When La4SbTe3 (space group C2/m) is calculated with HSE06, the calculated band gap is 0.00 eV.
We ran HSE06 on the (110) surface of Br4Cl2RuTl2 (space group C2/m) (22.6-Å-thick slab) and found that its calculated band gap is 1.15 eV.
When a (001)-cut slab of LaSn intermetallic (thickness ≈ 13 Å) is calculated with HSEsol, the calculated band gap is 0.00 eV.
We ran GGA-PBEsol on the (100) surface of Fe2GeMnN (space group I4/mcm) (7.7-Å-thick slab) (remark: not the ground state; doubtful) and found that its calculated band gap is 0.00 eV.
When the (101) surface of rutile IrO2 (7.7-Å-thick slab) is calculated with r²SCAN, the calculated band gap is 0.00 eV. Experimentally, bulk IrO2 (rutile, P42/mnm) has a band gap of 0 eV (metallic, no gap).
We ran HSE06 on the (110) surface of Ti2Rh (space group I4/mmm) (8.6 Å film) and found that its calculated band gap is 0.00 eV. In experiments on bulk Ti2Rh (phase not stated), the band gap is 0 eV (a metal, no gap).
When the (11-20) surface of Cd4HgSe5 (space group R3m) (8.6 Å film) is calculated with HSE06, the calculated band gap is 1.99 eV.
When the (001) surface of Au5Ag2In3 intermetallic (space group C2/c) (5.2-Å-thick slab) is calculated with r²SCAN, the calculated band gap is 0.00 eV.
When the (110) surface of Y8FeGa2 intermetallic (space group C2/m) (9.5-Å-thick slab) is calculated with HSE03, the calculated band gap is 0.00 eV.
We ran HSE06 on the (110) surface of CrTaC2 (chromium tantalum carbide) (space group P4/mmm) (4.3-Å-thick slab) and found that its calculated band gap is 0.00 eV.
When the (100) surface of Pt2CuIn intermetallic (space group I4/mmm) (6.0-Å-thick slab) is calculated with HSE12s, the calculated band gap is 0.00 eV.
We ran evGW0@r2SCAN on CsSr2BiO5 (cesium strontium bismuth oxide) (space group Immm) and found that its calculated band gap is 3.24 eV.
We ran HSE06 on a (001)-cut slab of Y3Sc2 intermetallic (t_film ≈ 8 Å, surface ∥ parent {11-21}_hex, La replacing the outermost Sc) and found that its calculated band gap is 0.00 eV.
We ran GGA-PBEsol on the (010) surface of CrIr2Rh (space group Ama2) (9.3 Å film) and found that its calculated band gap is 0.00 eV.
When the (100) surface of U2W (space group I4/mmm) (8.5 Å film) is calculated with HSE12s, the calculated band gap is 0.00 eV.
We ran DD-RSH-CAM on Ba3SrTa2O9 (barium strontium tantalum oxide) (space group P-3m1) and found that its calculated band gap is 6.01 eV.
When Li3Ba2NbN4 (space group C2/c) is calculated with GGA-PBEsol, the calculated band gap is 2.47 eV.
When AgAuAl2O4 (silver gold aluminum oxide) (space group P-6m2) is calculated with HSE06, the calculated band gap is 1.64 eV.
When the (100) surface of Ti2RuCoSi2 (titanium ruthenium cobalt silicide) (space group Pmn21) (7.6-Å-thick slab) is calculated with HSEsol, the calculated band gap is 0.00 eV.
We ran HISS on a two-dimensional (2D) nanosheet of PtV2Se6 (platinum vanadium selenide) (space group C2/m) (1-layer-thick film) and found that its calculated band gap is 0.00 eV.
When CuAgCl8 (copper silver chloride) (space group C2) is calculated with vdW-DF-cx, the calculated band gap is 0.00 eV.
When the (001) surface of Cl5Cs2IrO (space group Cmcm) (17.3-Å-thick slab) is calculated with r²SCAN, the calculated band gap is 1.37 eV.
We ran GGA-PBEsol on the (001) surface of Mo3Al2C (molybdenum aluminum carbide) (space group P4132) (5.1-Å-thick slab) and found that its calculated band gap is 0.00 eV. When bulk Mo3Al2C (β-Mn type, P4332) is measured, the band gap is 0 eV (a metal, no gap).
We ran GGA-PBEsol on the (010) surface of LaPd2Sn2 intermetallic (space group C2/m) (10.2-Å-thick slab) and found that its calculated band gap is 0.00 eV.
When the (10-10) surface of Mg6Ir2Ag intermetallic (space group P-3m1) (7.9-Å-thick slab) is calculated with HSE12s, the calculated band gap is 0.00 eV.
When the (11-20) surface of C2SiTi (space group P3m1) (8.1-Å-thick slab) is calculated with WC, the calculated band gap is 0.97 eV.
We ran HSE06 on the (010) surface of AsGa3In2P4 (space group Cm) (4.0-Å-thick slab) and found that its calculated band gap is 2.48 eV.
We ran LDA on a two-dimensional (2D) nanosheet of GaIn3Se3Te (space group Pm) (1-layer-thick film) and found that its calculated band gap is 1.45 eV.
When Ca4S3 (calcium sulfide) (space group R-3m) is calculated with N12, the calculated band gap is 0.00 eV.
We ran r²SCAN on the (11-20) surface of RuNi intermetallic (space group P3m1) (3.9-Å-thick slab) and found that its calculated band gap is 0.00 eV.
When the (010) surface of AgGaO2 (space group Pna21) (3.5 Å film) is calculated with HSE06, the calculated band gap is 2.69 eV. Experimentally, bulk AgGaO2 (β, cristobalite structure, Pna21) has a band gap of 2.18 eV.
When RbLiCdTe2 (rubidium lithium cadmium telluride) (space group I-4m2) is calculated with HSE06, the calculated band gap is 2.26 eV.